compound & symmetry & system & measured & theory & remark & result \\
\hline
monoclinic gold bismuth oxide (AuBi3O6) & #10 & - & - & PBEsol & doubtful & relative permittivity ε_r (electronic contribution, averaged over directions) 7.162; orientationally averaged refractive index in the long-wavelength limit 2.676 \\
wurtzite gallium arsenide & - & - & GaAs (cubic, F-43m): band gap 1.42 eV (direct) & HISS & - & calculated E_gap 1.78 eV \\
orthorhombic Fr2Na6Te3Se & #42 & - & - & PBEsol & - & cell volume per atom 37.2 Å^3/atom \\
triclinic calcium lead gallium oxide (CaPb3Ga4O10) & #1 & - & - & PBEsol & - & bulk modulus B_0 116 GPa \\
rhombohedral KZn2BO3Cl2 & #155 & biaxially strained by -0.75% in the (0001) plane & - & SevenNet-l3i5 (machine-learned potential) & - & lowest ω_opt(Γ) (< 0 if imaginary) 38.55 cm^-1 \\
trigonal calcium cadmium oxide (Ca2CdO3) & #164 & - & - & r2SCAN & - & bulk modulus B_0 126 GPa \\
Na2Mg2AsBi & P4mm & - & - & HSE06 & - & calculated min. direct gap 0.887 eV; hole effective mass m_h* harmonically averaged over directions 0.380 m_0 \\
orthorhombic molybdenum indium antimonide (Mo2In3Sb) & #42 & - & - & HSE06 & - & θ_D from elastic constants 322.1 K \\
monoclinic SbFeO3 & #6 & - & - & PBEsol & not the ground state & lowest ω_opt(Γ) (< 0 if imaginary) -72.51 cm^-1 \\
tetragonal Fe2Pd3Au intermetallic & #123 & - & - & SevenNet-l3i5 (machine-learned potential) & - & lowest ω_opt(Γ) (< 0 if imaginary) 29.27 cm^-1 \\
tetragonal FeCu5Pt2 intermetallic & #139 & - & - & PBEsol & not the ground state & density of states within about 0.4 eV of the Fermi energy 0.578 states/eV per atom; near-E_F spin polarization -48.81 %; modulus of rigidity (Hill average) 76.23 GPa; Hill-averaged Young's modulus 202.8 GPa; highest Gamma-point phonon wavenumber of the calculated cell 259.8 cm^-1; largest atomic spin magnetic moment 3.007 Bohr magnetons \\
tetragonal indium gallium aluminum phosphide (InGa2AlP4) & #111 & - & - & PBEsol & - & relative permittivity ε_r (electronic contribution, averaged over directions) 10.20; orientationally averaged refractive index in the long-wavelength limit 3.193 \\
BaAg2Zn & R-3m & - & - & PBEsol & - & cell volume per atom 25.3 Å^3/atom \\
ferroelectric orthorhombic hafnium oxide & - & - & HfO2 (phase not stated): smallest direct gap 5.9 eV & PBEsol & - & calculated min. direct gap 4.556 eV \\
triclinic bismuth oxide (Bi4O7) & #2 & biaxially strained by -3% in the (100) plane & - & r2SCAN & without LO-TO splitting & highest-frequency Γ mode without LO–TO splitting 683 cm^-1 \\
cubic CoCu4In intermetallic & #216 & - & - & r2SCAN & not the ground state; doubtful & E_form 0.14 eV/atom \\
trigonal WMo2Se2Te4 & #156 & +2% (0001) biaxial strain, out-of-plane dimension fixed & - & optB88-vdW & - & strain energy per atom 10.12 meV/atom; half-trace of the in-plane stress tensor (compression negative) 3.024 GPa \\
hexagonal BaMgPH & #186 & - & - & PBEsol & - & cell volume per atom 22.4 Å^3/atom \\
Cs2LiInCl6 & P-3m1 & +1.5% uniaxial strain along [1-100], other dimensions held & - & PBEsol & - & calculated E_gap 3.58 eV \\
Be2Br3I & Cm & - & - & r2SCAN+D3(BJ) & - & calculated E_gap 5.42 eV \\
rhombohedral zinc silicon arsenide & #160 & biaxially strained by -2% in the (11-20) plane & - & PET-MAD-S 1.6 (machine-learned potential) & - & strain energy per atom 7.516 meV/atom; half-trace of the in-plane stress tensor (compression negative) -2.838 GPa \\
HfTiNbC3 & I4mm & - & - & HSE06 & - & cell volume per atom 11.2 Å^3/atom \\
tetragonal indium bismuthide & #129 & biaxially strained by +1.6% in the (001) plane & - & r2SCAN-L & - & average v_F 5.917 10⁵ m/s; half-trace of the in-plane stress tensor (compression negative) 0.677 GPa \\
Cd4SSe2Te & Cmmm & - & - & HSE06 & - & lowest ω_opt(Γ) (< 0 if imaginary) -68.62 cm^-1 \\